Calculated properties

| formula | space group | system | functional | remark | result |
|---|---|---|---|---|---|
| orthorhombic RbLiCu₂Cl₄ (rubidium lithium copper chloride) | I222 | - | r²SCAN+rVV10 | - | bulk elastic modulus 17 GPa |
| orthorhombic Mn₂CrS₃ (manganese chromium sulfide) | Ibam | (130)-oriented surface | r²SCAN | - | specific surface energy 0.54 J/m^2 |
| trigonal Cr₂WSe₅ (chromium tungsten selenide) | P3̄ | - | r²SCAN+rVV10 | - | average volume per atom 20.6 Å3/atom |
| rhombohedral Hg₂Ti₄N₃ (mercury titanium nitride) | R3̄m | - | r²SCAN | - | calculated density 9.17 g cm⁻³; energy of cohesion 5.14 eV per atom; density of states at the Fermi level 0.434 per eV per atom |
| orthorhombic YAuF₆ (yttrium gold fluoride) | Pna2₁ | - | r²SCAN+rVV10 | - | calculated density 5.59 g cm⁻³; signed distance to the hull of all other phases (positive above) 14 meV atom⁻¹; energy of cohesion 4.53 eV per atom |
| orthorhombic Ni₂SeS | Pmmn | - | r²SCAN+rVV10 | - | calculated bandgap energy 0.36 eV |
| tetragonal Ta₃Te (tantalum telluride) | P4/nmm | - | r²SCAN | - | ΔE_f -0.19 eV per atom |
| tetragonal VCoPd₅Te₂ (vanadium cobalt palladium telluride) | I4mm | - | r²SCAN | - | calculated bandgap energy 0.00 eV |
| orthorhombic Mn₂IrPt intermetallic | Cmmm | - | r²SCAN | - | calculated density 14.57 g cm⁻³; signed distance to the hull of all other phases (positive above) 38 meV atom⁻¹; energy of cohesion 5.39 eV per atom; density of states at the Fermi level 0.70 per eV per atom |
| hexagonal MnSb₂Se₅ | P6₃/mmc | - | r²SCAN+rVV10 | - | average volume per atom 25.6 Å3/atom |
| monoclinic CoGaNbO₆ (cobalt gallium niobium oxide) | P2/c | - | r²SCAN+U | - | calculated minimum direct band gap 1.82 eV |
| orthorhombic Mn₂SiO₆ | Pnnm | - | r²SCAN+U | - | bulk elastic modulus 271 GPa |
| orthorhombic V₂NiCuSi₂ (vanadium nickel copper silicide) | Pmn2₁ | (110)-oriented surface | r²SCAN | - | workfunction 4.35 eV |
| orthorhombic HgSnGeAs₂ | Imma | - | r²SCAN+rVV10 | - | ΔE_f 0.05 eV per atom |
| Ge | P43212 | - | HSEsol | - | calculated bandgap energy 1.03 eV |
| orthorhombic Cu₂PtRuO₅ (copper platinum ruthenium oxide) | Cmmm | - | r²SCAN | the magnetic order is undecided | largest atom-resolved magnetic moment 0.61 μ_B; magnetic polarization J 0.00 T; modulus of the electron spin polarization P(E_F) 1 % |